When Na2SO3 (space group P-3) is calculated with hybrid DFT (HSE06), the theoretical least direct gap is 6.72 eV.

We ran hybrid DFT (HSE06) on rhombohedral Y2GeI2 (space group R-3m, #166) and found that its theoretical least direct gap is 1.02 eV.

When rhombohedral Ir2P3H9 (space group R32, #155) is calculated with hybrid DFT (HSE06), the theoretical least direct gap is 2.48 eV.

When Na2SnTeO6 (space group P-31c) is calculated with DFT (r2SCAN), the theoretical least direct gap is 3.29 eV.

We ran r²SCAN+rVV10 on triclinic CrIBr2 (space group P1, #1) and found that its theoretical least direct gap is 1.64 eV.

We ran hybrid DFT (HSE06) on cubic Cd3Te2Cl2 (space group I213, #199) and found that its theoretical least direct gap is 2.63 eV.

We ran hybrid DFT (HSE06) on tetragonal RbInSe2 (space group I-42d, #122) and found that its theoretical least direct gap is 2.18 eV.

We ran hybrid DFT (HSE06) on tetragonal BaCr2Se2 (space group I4/mmm, #139) and found that its theoretical least direct gap is 0.73 eV.

We ran hybrid DFT (HSE06) on rhombohedral MgTiN2 (space group R-3m, #166) and found that its theoretical least direct gap is 2.55 eV.

When trigonal ordered Hf0.5Zr0.5I3 (space group P31m, #157) is calculated with hybrid DFT (HSE06), the theoretical least direct gap is 1.10 eV, the density is 4.64 g/cm³ and the energy above competing phases is -2 meV/atom.

When Rb2NiP2 (space group Cmcm) is calculated with hybrid DFT (HSE06), the theoretical least direct gap is 2.01 eV.

When tetragonal BaC2O4 (space group I4/mcm, #140) is calculated with PBE0, the theoretical least direct gap is 5.94 eV, the density is 3.79 g/cm³ and the energy above competing phases is 108 meV/atom.

We ran r²SCAN+U on triclinic Na3Mn2O5 (space group P-1, #2) and found that its theoretical least direct gap is 1.58 eV.

When monoclinic Nd2NiRuO6 (space group P21/c, #14) is calculated with r²SCAN+U (remark: 4f levels left out), the theoretical least direct gap is 0.58 eV.

We ran hybrid DFT (HSE06) on RbK3S2 (space group Pn-3m) and found that its theoretical least direct gap is 3.10 eV.

When orthorhombic PBr3 (space group Pnma, #62) is calculated with hybrid DFT (HSE06), the theoretical least direct gap is 4.18 eV.

When AgF3 (space group C2/c) is calculated with hybrid DFT (HSE06), the theoretical least direct gap is 2.21 eV and the density is 4.33 g/cm³.

When orthorhombic Li2BeSiO4 (space group Pmn21, #31) is calculated with DFT (r2SCAN), the theoretical least direct gap is 6.44 eV.

When orthorhombic ordered ThSe0.5S1.5 (space group Pmn21, #31) is calculated with rev-vdW-DF2, the theoretical least direct gap is 0.59 eV.

We ran hybrid DFT (HSE06) on monoclinic Na2MgSnS4 (space group P2/m, #10) and found that its theoretical least direct gap is 1.85 eV.

We ran hybrid DFT (HSE06) on tetragonal CdInGaTe4 (space group I-4, #82) and found that its theoretical least direct gap is 1.86 eV.

When rhombohedral CdPdO3 (space group R-3, #148) is calculated with hybrid DFT (HSE06), the theoretical least direct gap is 2.65 eV.

Measurements on GeO2 (amorphous, vitreous) find a density of 3.637 g/cm³ (298 K). Measurements on GeO2 (rutile, P42/mnm) find a band gap of 4.68 eV. We ran hybrid DFT (HSE06) on hexagonal GeO2 (space group P-6m2, #187) and found that its theoretical least direct gap is 2.48 eV, its density is 5.31 g/cm³ and its energy above competing phases is 482 meV/atom.

When monoclinic NiPdO(PO4) (space group C2/c, #15) is calculated with r²SCAN+U, the theoretical least direct gap is 1.19 eV.

When monoclinic NbS2Br2 (space group C2/m, #12) is calculated with hybrid DFT (HSE06), the theoretical least direct gap is 2.35 eV.

We ran r²SCAN+rVV10 on hexagonal Lu3H2Te3F (space group P-6m2, #187) and found that its theoretical least direct gap is 1.66 eV.

When monoclinic ScZr3N5 (space group Cm, #8) is calculated with DFT (r2SCAN), the theoretical least direct gap is 2.05 eV.

Experiment gives BaF2 (fluorite, Fm-3m) a smallest direct gap of 11.0 eV (single crystal, Γ15-Γ1 interband transition, above exciton peak, reflection spectra). When Ni2In-type BaF2 is calculated with hybrid DFT (HSE06), the theoretical least direct gap is 8.12 eV.

We ran HSEsol on monoclinic CsSb2 (space group C2/m, #12) and found that its theoretical least direct gap is 0.94 eV, its density is 5.37 g/cm³ and its energy above competing phases is 22 meV/atom.

When rhombohedral ordered Mg0.5Zn0.5Te (space group R3m, #160) is calculated with HSEsol, the theoretical least direct gap is 2.38 eV, the density is 4.70 g/cm³ and the energy above competing phases is 17 meV/atom.

When orthorhombic La3SbO4Cl4 (space group Pmm2, #25) is calculated with hybrid DFT (HSE06), the theoretical least direct gap is 4.88 eV, the density is 5.32 g/cm³ and the energy above competing phases is -8 meV/atom.

When orthorhombic Cs2ZrO3 (space group Cmcm, #63) is calculated with hybrid DFT (HSE06), the theoretical least direct gap is 5.40 eV.